Simulation summary

Q: What does r2SCAN+rVV10 give for the point defect In_Sb (next to 3 Cr and 3 Fe) in CrFe3Sb4 (chromium iron antimonide) (P-3m1) (1 in 16) (remark: doubtful: the run may have ended in a false, metastable or unconverged electronic or spin state)?
A: The D(E) averaged from about 0.4 eV below to about 0.4 eV above E_F is 0.671 states/eV per atom, the spin polarisation of the electronic states near the Fermi level is -28.47 %, the M_tot per cell is 41.53 Bohr magnetons and the maximum spin magnetic moment on a single atom is 3.346 Bohr magnetons.

Task: estimate the GGA-PBEsol result for the point defect V_Se^× (site 1 of 2) in Sc4GeSe3 (I4/mmm) (32-atom cell).
Answer: D(E) averaged from about 0.4 eV below to about 0.4 eV above E_F 0.424 states/eV per atom

Q: What does HISS give for the point defect C_i^× in MgNi2Al intermetallic (Fm-3m) (32-atom cell)?
A: The D(E) averaged from about 0.4 eV below to about 0.4 eV above E_F is 0.287 states/eV per atom.

Q: What does GGA-PBEsol give for a neutral Au vacancy in Ca3Pd2Au (Cmmm) (24-atom cell)?
A: The D(E) averaged from about 0.4 eV below to about 0.4 eV above E_F is 0.384 states/eV per atom.